Crystal & Case & Functional & Remark & O 1s binding energy shift without final-state effects, relative to the O average in the defect-free film [eV] & O 1s binding energy shift in the initial-state approximation, relative to the same atom without the defect [eV] \\
\hline
amorphous InGaZnO4 (a-InGaZnO4) & O atom (neighbours Ga at 1.84 Å (which has 4 O), Ga at 1.88 Å (4 O), In at 2.29 Å (6 O), Zn at 2.39 Å (5 O); 3.27 Å from the defect) at interstitial H (charge -1; as H on metal; nearest metals Ga at 1.5 Å, Zn at 2.3 Å, Ga at 2.5 Å, Ga at 2.9 Å and Zn at 3.0 Å) & DFT (r2SCAN) & not checked against measurements; a learned potential made the glass; the structure isn't a minimum in HSE06; usually not the lowest form at this charge; without the cell's charged background, about 0.2 eV higher per unit of positive charge; with the core hole its sign may differ & 0.14 & 0.32 \\